Computed values

Calculations on gaseous WCl5(OEt) (name: pentachloro(ethoxo)tungsten) with binary-encounter-Bethe (BEB) theory on Hartree-Fock orbitals with an ωB97M-V threshold (remark: not checked against measurements; Hartree-Fock's electronic state may differ from DFT's) yield a σ_max (total electron-impact ionization) of 24.8 Å² and a peak position of the electron-impact ionization cross section of 76 eV.
Calculations on an O atom (bonded to 2 Ga and 1 Zn; 3.95 Å from the defect) at an O vacancy holding one H (charge +1; as H on metal; the missing O was bonded to 2 Ga and 1 Zn; nearest metals Ga at 1.8 Å, Zn at 2.0 Å, Ga at 2.5 Å, Zn at 3.1 Å and Ga at 3.3 Å) in Ga-Zn-O in the amorphous phase (Ga:Zn at. ratio 2:1) with LAK on r2SCAN geometries (remark: such values missed their lab check; a learned potential made the glass) yield a NQCC C_Q for ¹⁷O of 5.72 MHz.